DFT results

According to r²SCAN+rVV10, C15H12N6OPbS2 in P-1, #2 has a bulk modulus of 15 GPa. According to r²SCAN+U+rVV10, Cl9 Na1 Rb3 V2 in C2/m, #12 has a distance to the next valence band of its spin of 0.41 eV.